r²SCAN gives a neutral Sc vacancy in Sc2GaN (R-3m) (Sc-rich) an energy of formation with atoms fixed at their unrelaxed positions of 4.61 eV and a total magnetic moment change ΔM of 0.0 μ_B.

r²SCAN gives a neutral Sr vacancy in Sr9Cu2Zn4O14 (C2/m) (site 4i at 0.19 0 0.07, Sr-rich) an energy of formation with atoms fixed at their unrelaxed positions of 8.10 eV.

r²SCAN predicts that a neutral indium vacancy in hexagonal InIrLa (P6̄2m) (In-rich) has an energy of formation with atoms fixed at their unrelaxed positions of 2.27 eV and a total magnetic moment change ΔM of 0.0 μ_B.

r²SCAN predicts that a neutral carbon vacancy in Al₂C₃Ti₅ MAX phase (site 6c at 0 0 0.36, C-rich) has an energy of formation with atoms fixed at their unrelaxed positions of 2.99 eV and a total magnetic moment change ΔM of 0.0 μ_B.

r²SCAN gives a neutral Cu vacancy in SrCu2O2 (I41/amd) (Cu-rich) an energy of formation with atoms fixed at their unrelaxed positions of 1.40 eV.

r²SCAN predicts that a neutral yttrium vacancy in orthorhombic AgPd₂Y₆ (Immm) (site 8l at 0 0.31 0.24, Y-rich) has an energy of formation with atoms fixed at their unrelaxed positions of 2.21 eV and a total magnetic moment change ΔM of 0.0 μ_B.

r2SCAN+rVV10 predicts that a neutral tellurium vacancy in monoclinic Ta₂Te₃ (C2/m) (site 4i at 0.4 0 0.03, Te-rich) has an energy of formation with atoms fixed at their unrelaxed positions of 3.32 eV and a total magnetic moment change ΔM of 0.0 μ_B.

r²SCAN gives a neutral palladium vacancy in hexagonal GaMgPd (P6̄2m) (site 2d at 1/3 2/3 0.5, Pd-rich) an energy of formation with atoms fixed at their unrelaxed positions of 1.98 eV and a total magnetic moment change ΔM of 0.0 μ_B.